Task: estimate the r²SCAN+rVV10 result for Sr2CaPd3Bi4 (P-4m2) (remark: metallic, and in good metals electrons carry most of the heat).
Answer: Pugh's ductility index (B/G) 3.50, longitudinal sound velocity vL 3.15 km/s, sound velocity vT (shear mode) 1.43 km/s, average sound velocity 1.62 km/s, θ_Debye 160 K and minimum lattice contribution to the thermal conductivity 0.37 W/(m·K)

Q: What does DFT-r2SCAN give for Na3B6O10Br (Pnma)?
A: The Pugh's ductility index (B/G) is 1.40, the longitudinal sound velocity vL is 5.86 km/s, the sound velocity vT (shear mode) is 3.54 km/s, the average sound velocity is 3.92 km/s, the θ_Debye is 511 K and the minimum lattice contribution to the thermal conductivity is 1.4 W/(m·K).

Task: estimate the r²SCAN+rVV10 result for C6H8BaO10S2 (P-1).
Answer: Pugh's ductility index (B/G) 2.71, longitudinal sound velocity vL 4.58 km/s, sound velocity vT (shear mode) 2.28 km/s, average sound velocity 2.55 km/s, θ_Debye 347 K and minimum lattice contribution to the thermal conductivity 1.1 W/(m·K)

Task: estimate the r²SCAN+rVV10 result for rock-salt cerium monophosphide (remark: metallic, and in good metals electrons carry most of the heat).
Answer: Pugh's ductility index (B/G) 1.24, longitudinal sound velocity vL 4.95 km/s, sound velocity vT (shear mode) 3.09 km/s, average sound velocity 3.40 km/s, θ_Debye 343 K and minimum lattice contribution to the thermal conductivity 0.71 W/(m·K)

Task: estimate the r²SCAN+U result for MnTi(SO4)3 (R3c).
Answer: Pugh's ductility index (B/G) 1.85, longitudinal sound velocity vL 5.97 km/s, sound velocity vT (shear mode) 3.34 km/s, average sound velocity 3.72 km/s, θ_Debye 461 K and minimum lattice contribution to the thermal conductivity 1.2 W/(m·K)

Task: estimate the DFT-r2SCAN result for NbFeB3 (Cmcm) (remark: metallic, and in good metals electrons carry most of the heat).
Answer: Pugh's ductility index (B/G) 1.23, longitudinal sound velocity vL 8.82 km/s, sound velocity vT (shear mode) 5.51 km/s, average sound velocity 6.07 km/s, θ_Debye 874 K and minimum lattice contribution to the thermal conductivity 2.6 W/(m·K)

Task: estimate the DFT-r2SCAN result for Hf2Co2Ir2InGa (P-4m2) (remark: metallic, and in good metals electrons carry most of the heat).
Answer: Pugh's ductility index (B/G) 2.41, longitudinal sound velocity vL 4.60 km/s, sound velocity vT (shear mode) 2.38 km/s, average sound velocity 2.66 km/s, θ_Debye 318 K and minimum lattice contribution to the thermal conductivity 0.84 W/(m·K)

Task: estimate the DFT-r2SCAN result for U3Fe2Si7 (Cmmm) (remark: metallic, and in good metals electrons carry most of the heat).
Answer: Pugh's ductility index (B/G) 1.48, longitudinal sound velocity vL 5.32 km/s, sound velocity vT (shear mode) 3.17 km/s, average sound velocity 3.51 km/s, θ_Debye 411 K and minimum lattice contribution to the thermal conductivity 1.0 W/(m·K)

Task: estimate the r²SCAN+rVV10 result for Ba3(BO3)Br3 (P-1).
Answer: Pugh's ductility index (B/G) 2.83, longitudinal sound velocity vL 3.34 km/s, sound velocity vT (shear mode) 1.64 km/s, average sound velocity 1.84 km/s, θ_Debye 189 K and minimum lattice contribution to the thermal conductivity 0.44 W/(m·K)

Q: What does r²SCAN+rVV10 give for ZnAl2Te3Se (P1)?
A: The Pugh's ductility index (B/G) is 1.67, the longitudinal sound velocity vL is 3.83 km/s, the sound velocity vT (shear mode) is 2.21 km/s, the average sound velocity is 2.45 km/s, the θ_Debye is 239 K and the minimum lattice contribution to the thermal conductivity is 0.49 W/(m·K).

Q: What does DFT-r2SCAN give for Mg8Pd2Pt (Immm) (remark: metallic, and in good metals electrons carry most of the heat)?
A: The Pugh's ductility index (B/G) is 2.20, the longitudinal sound velocity vL is 4.79 km/s, the sound velocity vT (shear mode) is 2.55 km/s, the average sound velocity is 2.85 km/s, the θ_Debye is 322 K and the minimum lattice contribution to the thermal conductivity is 0.79 W/(m·K).

Task: estimate the DFT-r2SCAN result for WIr2Pt (Ama2) (remark: metallic, and in good metals electrons carry most of the heat).
Answer: Pugh's ductility index (B/G) 2.36, longitudinal sound velocity vL 5.06 km/s, sound velocity vT (shear mode) 2.63 km/s, average sound velocity 2.95 km/s, θ_Debye 358 K and minimum lattice contribution to the thermal conductivity 0.96 W/(m·K)

Q: What does DFT-r2SCAN give for LaAuO2 (R-3m)?
A: The Pugh's ductility index (B/G) is 5.39, the longitudinal sound velocity vL is 4.09 km/s, the sound velocity vT (shear mode) is 1.58 km/s, the average sound velocity is 1.79 km/s, the θ_Debye is 198 K and the minimum lattice contribution to the thermal conductivity is 0.56 W/(m·K).

Q: What does DFT-r2SCAN give for La6Cu2Sn7 (C2/m) (remark: metallic, and in good metals electrons carry most of the heat)?
A: The Pugh's ductility index (B/G) is 1.92, the longitudinal sound velocity vL is 3.88 km/s, the sound velocity vT (shear mode) is 2.15 km/s, the average sound velocity is 2.39 km/s, the θ_Debye is 234 K and the minimum lattice contribution to the thermal conductivity is 0.49 W/(m·K).

Task: estimate the DFT-r2SCAN result for CuAlSeS (Cc).
Answer: Pugh's ductility index (B/G) 2.29, longitudinal sound velocity vL 5.47 km/s, sound velocity vT (shear mode) 2.88 km/s, average sound velocity 3.22 km/s, θ_Debye 353 K and minimum lattice contribution to the thermal conductivity 0.85 W/(m·K)

Q: What does DFT-r2SCAN give for NdMgCu4 (F-43m) (remark: metallic, and in good metals electrons carry most of the heat)?
A: The Pugh's ductility index (B/G) is 2.35, the longitudinal sound velocity vL is 4.51 km/s, the sound velocity vT (shear mode) is 2.35 km/s, the average sound velocity is 2.63 km/s, the θ_Debye is 311 K and the minimum lattice contribution to the thermal conductivity is 0.81 W/(m·K).